r²SCAN run on AlPSi (space group #160), (11-20) in-plane biaxial strain of +2.25%, no out-of-plane cell relaxation finished: energy relative to the unstrained cell = 13.97 meV/atom, mean in-plane stress, positive in tension = 4.657 GPa